According to r2SCAN, C5H3N2Cl5 [P1, #1] has a net magnetic moment of 0.00 μB/atom. At the r2SCAN level, Mn2Y2C3 [C2/m, #12] shows a volume of 13.4 Å³/atom.